{"compound": "SrCaNb2O6", "space_group": "P4mm", "method": "DFT-PBEsol", "electronic density of states near the Fermi level (within about 0.4 eV) [states/eV per atom]": 0.239}